According to SCAN+rVV10, Pt<sub>2</sub>Zn intermetallic (Fd-3m) has a volume of 16.0 Å³/atom.

At the r²SCAN level, CaRuPb2O6 (R-3) (R-3 order with 50% unlike pairs) shows a density of 7.776 g/cm³, a mean distance to the nearest neighbour of 2.081 Å, a lattice constant a of 5.936 Å and a lattice constant c of 27.36 Å.

According to GW (G0W0 from PBE), WTeO6 (P-3) has a calculated band gap of 2.83 eV.

According to SevenNet-0 (machine-learned potential), NbVPt14 (P-1) has a bulk modulus of 231 GPa.